Calculated properties

Formula  Symmetry  Case  Functional  Result
tetragonal Pb3S2Se  I4/mmm, No. 139  -  HSE  calculated bandgap 0.69 eV
hexagonal ZrMoN2  P-6m2, No. 187  -  r2SCAN+D3(BJ)  DOS near EF (about ±0.4 eV) 0.403 states/eV per atom
orthorhombic GeAsSe  Pnna, No. 52  nanosheet, 2-layer-thick film  PBEsol+D3(BJ)  EA 3.66 eV
monoclinic CdZnMoWO8  P2, No. 3  -  GGA-PBEsol  formation energy referenced to the P2 phases of CdZnW2O8 and CdZnMo2O8 2.631 meV per atom